Simulation summary

orthorhombic FeRu₃Ga₁₂ (space group #38), +3.6% equibiaxial strain in (001)
functional: HISS
wavenumber of the lowest-lying optical phonon at the Brillouin zone centre (negative if imaginary): 67.10 cm⁻¹

rhombohedral PbSi₃CGe₃ (space group #160)
functional: GFN1-xTB (tight binding)
wavenumber of the lowest-lying optical phonon at the Brillouin zone centre (negative if imaginary): 42.48 cm⁻¹